DFT results

Calculations on Zr2AlC (space group No. 166) with HSEsol yield a calculated band gap of 0.00 eV.
With HSE06, we obtain for GdScO3 (space group No. 11) a calculated band gap of 5.32 eV.
With PBEsol+DMFT, we obtain for a (1 0 0) slab of ZrMnPt2 (space group No. 119) (5.9 Å thick film) a calculated band gap of 0.00 eV.
Calculations on a (10-10) slab of YRh2Sn (space group No. 194) (3.8 Å thick film) with r²SCAN yield a calculated band gap of 0.00 eV.
With r²SCAN, we obtain for a film with its surfaces parallel to the (001) planes of VFe2Pt2 (thickness ≈ 8 Å, indexed as {110} in the underlying tetragonal cell) (remark: doubtful) a calculated band gap of 0.00 eV.
Calculations on the (001) surface of K2TiBr4I2 (space group C2/m) (12.5 Å film) with HSE12 yield a calculated band gap of 2.81 eV.
With HISS, we obtain for a (11-20) slab of La2AsSb (space group No. 194) (8.8 Å thick film) a calculated band gap of 0.51 eV.
Calculations on Co3Cu (space group No. 59) with r²SCAN yield a calculated band gap of 0.00 eV.
Calculations on the (010) surface of VCoGe (space group Pnma) (3.6 Å film) with HSE06 yield a calculated band gap of 0.00 eV.
Calculations on a (1 0 0) slab of Hf4RuRh3 (space group No. 139) (9.0 Å thick film) with HISS yield a calculated band gap of 0.00 eV.
With HSE12s+SOC, we obtain for the (001) surface of La2PtPd2 (space group Immm) (12.1 Å film) a calculated band gap of 0.00 eV.
With PBEsol, we obtain for the (100) surface of Nb3N (space group Pnma) (13.7 Å film) a calculated band gap of 0.00 eV.
Calculations on a (1 0 0) slab of BeZn3S4 (space group No. 121) (7.8 Å thick film) with r²SCAN yield a calculated band gap of 1.45 eV.
With MS0, we obtain for a (1 0 0) slab of AuAg2 (space group No. 71) (10.0 Å thick film) a calculated band gap of 0.00 eV.
Calculations on O1-NiO2 (space group No. 164) with HSE06 yield a calculated band gap of 2.31 eV.
With HSE03, we obtain for ScZrIr2 (space group No. 123) a calculated band gap of 0.00 eV.